Computed values

Na4Sc3InSi8O24 (P2) by DFT-r2SCAN => calculated band gap Eg 5.53 eV
Ba16Zr7MoO32 (P4/mmm) by r²SCAN0 => calculated band gap Eg 2.97 eV